DFT results

Compound  Space group  Case  Theory  Remark  Result
monoclinic hafnium oxide  P2<sub>1</sub>/c  strontium–titanium defect pair (SrHf–TiHf), charge -2, atom: Sr with 7 O at 2.28 to 2.50 Å, part of the defect  r2SCAN  -  net Bader charge on Sr in the ground state 1.58 e
α-quartz SiO2(0001) with 9.7 geminal silanols per nm²  -  etch step (*O)2Si(OH)2 + HF(g) + HF(g) → (*O)2SiF(OH) + HF(g) + H2O(g) (HF replacing OH, with a second HF as the proton's relay), 1.44 nm² cell  r2SCAN+rVV10  not checked against measurements  E<sub>coads</sub> of both molecules before reaction (negative if bound) -1.17 eV
the reaction AlH(CH3)2* → Al(CH3)2* + H* on Al-terminated θ-CuAl2(001) precovered with 1.1 iPr-amd per nm²  -  1.83 nm² cell, iPr-amd: N,N'-diisopropylacetamidinate  optB88-vdW//rev-vdW-DF2  the same calculation in rev-vdW-DF2 missed its lab check on clean surfaces' barriers; the clean surface's cell may differ in width  ΔΔE_TS (covered − clean, each vs. gas phase) -0.04 eV
pristine MgO(100)  -  ordered monolayer of the thiol C8H18S (R-SH → RS* + H*, R = octyl, H* on a surface anion), 4.55 molecules/nm², 2 per cell  rev-vdW-DF2  this kind of calculation missed its lab check; such tilts were far too large; protons moved, so the layer isn't quite the equation's product  average angle between the molecular tails and the surface normal 36 degrees
the gas-phase dissociative electron attachment e⁻ + MgCp(SiH3) → Mg(SiH3) + Cp⁻  -  -  PBE0-D3(BJ)//ωB97X-D3(BJ)  not checked against measurements  thermochemical threshold E<sub>th</sub>(0 K) 1.78 eV
gas-phase ion-pair formation e⁻ + Te(tBu)Cl → Te(tBu)⁺ + Cl⁻ + e⁻  -  -  ωB97M-V//ωB97X-D3(BJ)  not checked against measurements  thermochemical threshold E<sub>th</sub>(0 K) 7.12 eV
Ta (tantalum)  Im-3m  random substitution of tantalum by indium, N<sub>defects</sub>/N<sub>sites</sub> = 12.0/100  r2SCAN on PBEsol geometries  -  approximate Ta share of the projected DOS at the Fermi level 97 %; approximate In share of the projected DOS at the Fermi level 3 %
hydroxylated wurtzite ZnO(0001), with 5.6 bridging OH per nm²  -  surface Zn atom (bonded to 4 O; 1.3 Å below the adsorbate-free surface's top heavy atom) beside intact adsorbed SiH4, coverage 0.92 per nm²  PBEsol ΔSCF on r2SCAN+rVV10 geometries  its lab check passed, but had no case like this; the slab has an unscreened polarization field; the slab's own field lowers the top's lines by roughly 0.2 eV against the substrate's; at best metastable, as a reacted form is lower; a bond of the surface opens  Zn 2p3/2 chemical shift referenced to the substrate's own Zn 2p3/2 line 0.35 eV
amorphous In-Zn oxide (In:Zn = 5:1)  -  O atom (neighbours In at 2.06 Å (which has 5 O), In at 2.09 Å (4 O), In at 2.10 Å (5 O); 2.63 Å from the defect) at interstitial H (charge -1; as H on metal; nearest metals Zn at 1.8 Å, In at 2.0 Å, In at 3.3 Å, In at 3.3 Å and In at 3.4 Å)  r2SCAN ΔSCF  not checked against measurements; a learned potential made the glass; usually not the lowest form at this charge; without the cell's charged background, about 0.2 eV higher per unit of positive charge  E<sub>B</sub>(O 1s) − ⟨E<sub>B</sub>(O 1s, defect-free film)⟩ -0.08 eV
low-density amorphous InGaZnO<sub>4</sub> (4.75 g/cm³)  -  O atom (neighbours Zn at 1.84 Å (which has 3 O), Zn at 1.91 Å (4 O), In at 2.02 Å (4 O)), quenched structure 6 without defects, reorganized into a lower-energy form, spectrum broadened by 1 eV, energy scale aligned using the measured ZnO peak  r2SCAN with half a core hole  not checked against measurements; a learned potential made the glass  σ<sub>peak</sub> (O K-edge absorption, 1st of 3 peaks) 1.15 Mb; peak absorption cross section at the oxygen K edge (2nd peak out of 3) 0.94 Mb; oxygen K-edge X-ray absorption cross section at peak 3 of 3 0.56 Mb
cubic diamond (carbon)  -  sulfur–sulfur defect pair (SC–SC), lowest-energy configuration for each charge state  HSE06  -  minimum principal component of the elastic dipole tensor, charge state +2, Fermi level at the valence band maximum (positive for expansion) 47.6 eV; middle of the three eigenvalues of the elastic dipole P, charge state q = +2, Fermi level pinned at the VBM, P > 0 for expansion 47.6 eV; elastic dipole tensor, max. principal value (q = +2, E<sub>F</sub> at VBM, > 0 for expansion) 57.2 eV
adsorbate-free W(110)  -  Cl atom (bonded to 3 W of the surface) of reacted SiCl2 (split into ClSi (on W) and Cl (on W)), coverage 0.88 × 10¹⁴ cm⁻²  r2SCAN ΔSCF on r2SCAN+rVV10 geometries  not checked against measurements; other products may be lower  ΔBE(Cl 2p3/2) vs. Cl bonded to Si in SiCl<sub>2</sub>(g) (adsorbate-free surface work function Φ added) -1.65 eV; Cl 2p3/2 BE shift, initial-state part (adsorbate-free surface WF added, reference: Cl bonded to Si in gas-phase SiCl<sub>2</sub>) 1.47 eV; Cl 2p3/2 BE shift due to final-state effects, referenced to Cl bound to Si in SiCl<sub>2</sub> vapor (WF of the adsorbate-free surface added to the BE) -3.12 eV
non-crystalline In-Ga oxide of metal composition In:Ga = 3:1  -  In atom (bonded to 6 O at 2.09 to 2.36 Å), no defects, quench #6  LAK on r2SCAN geometries  such values missed their lab check, which had only other elements; a learned potential made the glass  C_Q(¹¹⁵In) 168 MHz
nitrogen interstitial close to the SiO<sub>2</sub>/Si<sub>3</sub>N<sub>4</sub> interface  -  interface 1, 5.9 Å deep in a-Si<sub>3</sub>N<sub>4</sub>, charge +1 with 3 Si neighbours, charge -1 with 3 Si neighbours, Fermi energy at the a-Si<sub>3</sub>N<sub>4</sub> valence-band top, N<sub>2</sub>-molecule reservoir  HSE06  one site in one model; the defect moves or rebonds away from this site; not checked against measurements  formation energy, charge state +1 0.87 eV
amorphous In-Ga-Zn-O (In:Ga:Zn = 1:4:1)  -  Ga atom (with a share of the trapped electrons; neighbours O at 1.94, 1.94, 1.95 and 2.22 Å; nearest metal Ga at 2.42 Å; 1.72 Å from the defect) at an O vacancy (charge 0; the missing O was bonded to 3 Ga; nearest metals Ga at 1.2 Å, Ga at 1.7 Å, Ga at 3.0 Å, Zn at 3.1 Å and Ga at 3.5 Å)  HSE06 on r2SCAN geometries  such values missed their lab check; a learned potential made the glass  ⁷¹Ga C_Q -19.6 MHz; asymmetry parameter of the nuclear quadrupole interaction 0.29
CH<sub>2</sub>C(CH<sub>2</sub>)N adsorbed on (111)-oriented, Ni/Si-terminated NiSi after predeposition of 2.6 Ni atoms per nm²  -  1.16 nm² of surface per periodic cell  r2SCAN+rVV10//rev-vdW-DF2  the same calculation in rev-vdW-DF2 missed its lab check on clean surfaces  E<sub>form</sub> (ref. CH<sub>4</sub>(g), NH<sub>3</sub>(g), H<sub>2</sub>(g)) 3.05 eV
SiH3 adsorbed on Si-terminated tetragonal WSi2(112) precovered with 14.5 Si per nm²  -  1.24 nm² cell  rev-vdW-DF2  the surface itself rearranges; the search may have missed a lower arrangement of the layer  q<sub>ads</sub> (Bader) 0.09 e; ΔΦ (after minus before adsorption) 0.00 eV; largest harmonic frequency of the adsorbed species 2160 cm-1
Pb_1 on Hf(0001)  -  -  transition-state theory on RPBE with PBEsol's prefactor  the same calculation in r2SCAN+rVV10 missed its lab check on barriers; the slab's magnetism may be an artefact  Γ<sub>hop</sub> per path in the easiest direction at 25 °C 9.9e+09 s⁻¹; Γ<sub>hop</sub> per path in the easiest direction at 100 °C 2.6e+10 s⁻¹
Au (gold)  Fm-3m  Au-site Mo impurity at the 60° dislocation (b = 1/2⟨110⟩), slip vector 1/2⟨110⟩ on (111), line sense along ⟨110⟩, one defect per 8.7 Å of dislocation length  RPBE on PBEsol geometries  the same calculation in r2SCAN missed its lab check in other metals; relaxed with another moment than this method's; only the best place tried, as it's hardly bound or is repelled  binding energy to the dislocation (positive = attractive) -0.06 eV
4-atom Ru cluster on the bare m-WO<sub>3</sub>(001) surface  -  most stable flat-lying geometry  r2SCAN+rVV10  the flat form isn't level  shortest Ru-Ru bond length in the cluster 2.22 Å; nearest-neighbor distance to a surface O atom 1.99 Å; total Bader charge of the cluster 1.66 e; net Hirshfeld spin moment of the cluster 1.8 Bohr magnetons; cluster adhesion energy referenced to the unrelaxed gas-phase cluster in its supported shape (positive means bound) 7.17 eV
zinc-blende gallium arsenide  F-43m  chromium atom occupying a gallium lattice site (CrGa), neutral charge state, spin moment 3 μ<sub>B</sub>, defect density 1×10²⁰ cm⁻³  r2SCAN + T-matrix and Boltzmann transport  this method missed its lab check; leaves out scattering by the defect's spin or reorientation; rough, as its electronic state depends on the k-points  mean phonon relaxation rate due to defect scattering at 0.5 THz 3.3 ns⁻¹; mean phonon relaxation rate due to defect scattering at 1 THz 530 ns⁻¹; mean phonon relaxation rate due to defect scattering at 1.5 THz 69 ns⁻¹; mean phonon relaxation rate due to defect scattering at 2 THz 44 ns⁻¹; mean phonon relaxation rate due to defect scattering at 3 THz 44 ns⁻¹; mean phonon relaxation rate due to defect scattering at 4 THz 6.6 ns⁻¹
non-crystalline Ga-Zn oxide of metal composition Ga:Zn = 5:1  -  O atom (of a hydroxyl; neighbours Ga at 1.93 Å (which has 4 O), Zn at 2.18 Å (3 O), Ga at 2.23 Å (5 O); H at 1.008 Å; 1.01 Å from the defect) at interstitial H (charge -1; as a hydroxyl; nearest metals Ga at 2.4 Å, Ga at 2.6 Å, Zn at 2.6 Å, Ga at 2.7 Å and Zn at 2.9 Å)  r2SCAN  not checked against measurements; a learned potential made the glass; metals trap two of the electrons; includes a lasting rearrangement of the glass; without the cell's charged background, about 0.2 eV higher per unit of positive charge; with the core hole its sign may differ  initial-state O 1s core-level shift (CLS) from the mean O binding energy in the defect-free film 1.24 eV; initial-state contribution to the O 1s binding energy shift, referenced to the same atom with no defect present 1.18 eV
monoclinic zirconia  -  vanadium atom occupying a zirconium lattice site, net spin moment: 0 μB for charge +1, 1 μB for charge 0  HSE06  such values missed their lab check  E<sub>rel</sub> (q = +1, from the q = 0 geometry) 1.06 eV; electron–phonon coupling strength (Huang–Rhys factor) in charge state +1, from the geometry of charge state 0 23; effective phonon energy ħΩ in charge state +1, along the +1/0 configuration coordinate 40 meV; E<sub>rel</sub> (q = 0, from the q = +1 geometry) 1.26 eV; electron–phonon coupling strength (Huang–Rhys factor) in charge state 0, from the geometry of charge state +1 33; effective phonon energy ħΩ in charge state 0, along the +1/0 configuration coordinate 33 meV
pristine Si<sub>0.5</sub>Ge<sub>0.5</sub>(100) with buckled dimers in a p(2×2) arrangement  -  Si atom (in F3Si; bonded to 3 F, and to Ge of the surface) of reacted SiF4 (split into F3Si (on Ge) and F (on Si)), coverage 0.82 × 10¹⁴ cm⁻²  HSE06 ΔSCF on r2SCAN+rVV10 geometries  its lab check passed, but had no case like this; one random arrangement of the alloy; other products may be lower  binding energy E<sub>b</sub> of the silicon 2p3/2 level with respect to the vacuum level of the surface without adsorbates (calibrated to one measured line) 107.89 eV; Si 2p3/2 chemical shift referenced to the substrate's own Si 2p3/2 line 3.66 eV